At the r²SCAN ΔSCF on r²SCAN+rVV10 geometries level, a Mo atom (bonded to O and 4 Cl, and to Cu of the surface) of intact adsorbed MoOCl4 on pristine Cu(111) (adsorption density 1.14 nm⁻²) (remark: its lab check passed, but had no case like this; its calibration, in a metal, may not carry over; at best metastable, as a reacted form is lower; less sure for a transition metal in a compound) shows a core-level Mo 3d5/2 binding energy (from the Fermi level, calibrated to one measured line) of 229.54 eV.